{"compound": "LiSr₄Ta₂NbO₁₂", "space_group": "I4/mmm", "method": "DFT-HSE06", "volumetric mass density [g/cm³]": 6.418, "avg. NN distance rNN [Å]": 2.131, "cell length a [Å]": 8.046, "c lattice constant [Å]": 8.028, "mean bond length at the Ta site for 6-fold coordination [Å]": 1.974, "mean bond length at the Nb site for 6-fold coordination [Å]": 1.971}
{"compound": "Ca2Rh2Fe2AsP3", "space_group": "C2", "method": "DFT-PBEsol", "volumetric mass density [g/cm³]": 6.151, "avg. NN distance rNN [Å]": 2.435, "cell length a [Å]": 5.550, "unit cell dimension b [Å]": 9.897, "c lattice constant [Å]": 5.558, "conventional-cell β [°]": 90.18}
{"compound": "Na₅LiO₆", "space_group": "R32", "method": "DFT-PBEsol", "volumetric mass density [g/cm³]": 2.468, "avg. NN distance rNN [Å]": 1.954, "cell length a [Å]": 6.320, "c lattice constant [Å]": 12.71, "mean bond length at the Li site for 6-fold coordination [Å]": 2.470, "mean bond length at the Na site for 6-fold coordination [Å]": 2.353}
{"compound": "ordered Sc₂In₀.₅Al₀.₂₅Ga₀.₂₅", "space_group": "Imm2", "method": "DFT-r2SCAN", "volumetric mass density [g/cm³]": 4.324, "avg. NN distance rNN [Å]": 2.911, "cell length a [Å]": 4.944, "unit cell dimension b [Å]": 12.45, "c lattice constant [Å]": 8.559, "mean bond length at the Al site for 11-fold coordination [Å]": 3.112}
{"compound": "IrPtPd₂Ge₄", "space_group": "Pm", "method": "DFT-r2SCAN", "volumetric mass density [g/cm³]": 11.56, "avg. NN distance rNN [Å]": 2.466, "cell length a [Å]": 5.678, "unit cell dimension b [Å]": 3.638, "c lattice constant [Å]": 6.195, "conventional-cell β [°]": 90.14}
{"compound": "Ti₄MoAl₃", "space_group": "I4/mmm", "method": "DFT-PBEsol", "volumetric mass density [g/cm³]": 4.888, "avg. NN distance rNN [Å]": 2.706, "mean bond length at the Ti site for 14-fold coordination [Å]": 2.912}
{"compound": "ordered FeGa₄Al₀.₅In₀.₅", "space_group": "I4/m", "method": "DFT-r2SCAN", "volumetric mass density [g/cm³]": 6.710, "avg. NN distance rNN [Å]": 2.495, "cell length a [Å]": 6.358, "c lattice constant [Å]": 9.933, "mean bond length at the Al site for 2-fold coordination [Å]": 2.392, "mean bond length at the In site for 2-fold coordination [Å]": 2.575}
{"compound": "Zr₅Sc₃Fe₂Co₆", "space_group": "C2", "method": "DFT-r2SCAN", "volumetric mass density [g/cm³]": 6.841, "avg. NN distance rNN [Å]": 2.731, "cell length a [Å]": 6.356, "unit cell dimension b [Å]": 12.69, "c lattice constant [Å]": 6.355, "conventional-cell β [°]": 90.12}
{"compound": "WPd₈", "space_group": "I4/mmm", "method": "DFT-r2SCAN", "volumetric mass density [g/cm³]": 12.79, "avg. NN distance rNN [Å]": 2.695, "cell length a [Å]": 8.274, "c lattice constant [Å]": 3.926, "mean bond length at the Pd site for 12-fold coordination [Å]": 2.770}
{"compound": "Ti₂NbMo₅", "space_group": "I4/mmm", "method": "DFT-r2SCAN", "volumetric mass density [g/cm³]": 8.727, "avg. NN distance rNN [Å]": 2.744, "cell length a [Å]": 6.333, "c lattice constant [Å]": 6.342, "mean bond length at the Ti site for 8-fold coordination [Å]": 2.744, "mean bond length at the Nb site for 8-fold coordination [Å]": 2.744}
{"compound": "Sc₂Cu₂Al₂InSn", "space_group": "Cmmm", "method": "DFT-r2SCAN", "volumetric mass density [g/cm³]": 5.891, "avg. NN distance rNN [Å]": 2.895, "mean bond length at the Sn site for 12-fold coordination [Å]": 2.949, "mean bond length at the In site for 12-fold coordination [Å]": 2.910}
{"compound": "La₃Cu₄Al₂In₂", "space_group": "Fmm2", "method": "DFT-PBEsol", "volumetric mass density [g/cm³]": 6.825, "avg. NN distance rNN [Å]": 2.631, "cell length a [Å]": 10.71, "unit cell dimension b [Å]": 11.12, "c lattice constant [Å]": 7.797, "mean bond length at the Al site for 4-fold coordination [Å]": 2.502}
{"compound": "TiAlCoCu₂", "space_group": "Cmcm", "method": "DFT-r2SCAN", "volumetric mass density [g/cm³]": 6.906, "avg. NN distance rNN [Å]": 2.510, "cell length a [Å]": 4.239, "unit cell dimension b [Å]": 13.96, "c lattice constant [Å]": 4.241, "mean bond length at the Ti site for 14-fold coordination [Å]": 2.713}
{"compound": "Rh₄CuNi₃Al₄", "space_group": "Amm2", "method": "DFT-r2SCAN", "volumetric mass density [g/cm³]": 6.945, "avg. NN distance rNN [Å]": 2.439, "cell length a [Å]": 5.379, "unit cell dimension b [Å]": 8.693, "c lattice constant [Å]": 7.763, "mean bond length at the Cu site for 10-fold coordination [Å]": 2.758}
{"compound": "BaSr3Sn2Te6", "space_group": "P1", "method": "DFT-HSE06", "volumetric mass density [g/cm³]": 5.170, "avg. NN distance rNN [Å]": 3.162, "cell length a [Å]": 6.726, "unit cell dimension b [Å]": 8.178, "c lattice constant [Å]": 9.450, "mean bond length at the Ba site for 6-fold coordination [Å]": 3.421}
{"compound": "ordered ZrSe₀.₇₅S₀.₂₅", "space_group": "C2", "method": "DFT-r2SCAN", "volumetric mass density [g/cm³]": 6.716, "avg. NN distance rNN [Å]": 2.702, "cell length a [Å]": 5.031, "unit cell dimension b [Å]": 12.38, "c lattice constant [Å]": 5.030, "conventional-cell β [°]": 90.24}
{"compound": "Ba2SrZr2PbO9", "space_group": "P-3m1", "method": "DFT-HSE06", "volumetric mass density [g/cm³]": 6.707, "avg. NN distance rNN [Å]": 2.256, "cell length a [Å]": 5.931, "c lattice constant [Å]": 7.281, "mean bond length at the Ba site for 12-fold coordination [Å]": 2.977, "mean bond length at the Sr site for 12-fold coordination [Å]": 2.950}
{"compound": "Fe₅Ni₃B₄", "space_group": "Amm2", "method": "DFT-PBEsol", "volumetric mass density [g/cm³]": 8.036, "avg. NN distance rNN [Å]": 2.109, "cell length a [Å]": 7.057, "unit cell dimension b [Å]": 4.168, "c lattice constant [Å]": 7.004, "mean bond length at the Fe site for 15-fold coordination [Å]": 2.450}
{"compound": "PbSn3Se4", "space_group": "Cmmm", "method": "DFT-PBEsol", "volumetric mass density [g/cm³]": 6.808, "avg. NN distance rNN [Å]": 2.976, "cell length a [Å]": 8.472, "unit cell dimension b [Å]": 11.97, "c lattice constant [Å]": 4.229, "mean bond length at the Se site for 6-fold coordination [Å]": 2.993}
{"compound": "LiGaS₂", "space_group": "Cm", "method": "DFT-PBEsol", "volumetric mass density [g/cm³]": 3.277, "avg. NN distance rNN [Å]": 2.416, "mean bond length at the Ga site for 6-fold coordination [Å]": 2.472, "measured": "LiGaS2 (Pna21): density = 2.94 g/cm³ (calculated X-ray density)"}
{"compound": "NaLi₂Ca₆N₃Te₃", "space_group": "C2/m", "method": "DFT-HSE06", "volumetric mass density [g/cm³]": 3.718, "avg. NN distance rNN [Å]": 2.482, "cell length a [Å]": 11.21, "unit cell dimension b [Å]": 6.876, "c lattice constant [Å]": 8.170, "conventional-cell β [°]": 95.18}
{"compound": "SrMo6S8", "space_group": "R-3", "method": "DFT-r2SCAN", "volumetric mass density [g/cm³]": 5.276, "avg. NN distance rNN [Å]": 2.449, "mean bond length at the Mo site for 9-fold coordination [Å]": 2.572}
{"compound": "Cr₅Al₆", "space_group": "Immm", "method": "DFT-PBEsol", "remark": "not the ground state", "volumetric mass density [g/cm³]": 4.426, "avg. NN distance rNN [Å]": 2.566, "cell length a [Å]": 4.219, "unit cell dimension b [Å]": 5.947, "c lattice constant [Å]": 12.62, "mean bond length at the Cr site for 8-fold coordination [Å]": 2.591}
{"compound": "SbAsAg₂Se₄", "space_group": "P2/m", "method": "DFT-r2SCAN", "volumetric mass density [g/cm³]": 6.671, "avg. NN distance rNN [Å]": 2.799, "mean bond length at the Sb site for 6-fold coordination [Å]": 2.859, "mean bond length at the As site for 6-fold coordination [Å]": 2.771}